First-principles data

Compound, System, Method, Remark, Adsorption energy penalty vs. the clean surface (positive = weaker binding) [eV]
Al(CH3CH(CH2)CH3)3 adsorbed on Al/Ni-terminated NiAl(110) precovered with 1.2 iPr-dad per nm², "1.64 nm² cell, iPr-dad: 1,4-diisopropyl-1,4-diazabutadiene", r²SCAN+rVV10//rev-vdW-DF2, the same calculation in rev-vdW-DF2 missed its lab check on clean surfaces; an adsorbed state may be short-lived; it binds differently on the clean surface, 0.38
MoO2(acac)2 adsorbed on Mo(110) precovered with 1.7 acac per nm², "1.75 nm² cell, acac: acetylacetonate", r²SCAN+rVV10//rev-vdW-DF2, the same calculation in rev-vdW-DF2 missed its lab check on clean surfaces; an adsorbed state may be short-lived; the search may have missed a lower arrangement of the layer, 0.50
CH3O on Ru(0001) at an initial Cp coverage of 1.3 nm⁻², supercell area of 1.59 nm², r²SCAN+rVV10//rev-vdW-DF2, the same calculation in rev-vdW-DF2 missed its lab check on clean surfaces; the clean surface's cell may differ in width, 0.09
OH adsorbed on Ir(211) precovered with 1.6 (EtCp) per nm², 1.82 nm² cell, optB88-vdW//rev-vdW-DF2, the same calculation in rev-vdW-DF2 missed its lab check on clean surfaces; the clean surface's cell may differ in width, 0.07
BH2* on hfac-precovered Rh(211) (1.7 hfac/nm²), "1.78 nm² cell, hfac: hexafluoroacetylacetonate", RPBE//rev-vdW-DF2, the same calculation in rev-vdW-DF2 missed its lab check on clean surfaces; the layer has a lower arrangement that the search missed; the search may have missed a lower arrangement of the layer; the clean surface's cell may differ in width, 0.24
SiHCl2 adsorbed on Ni/Si-terminated NiSi(111) precovered with 1.3 iPr-amd per nm², "1.54 nm² cell, iPr-amd: N,N'-diisopropylacetamidinate", optB88-vdW//rev-vdW-DF2, the same calculation in rev-vdW-DF2 missed its lab check on clean surfaces; the clean surface's cell may differ in width, 0.00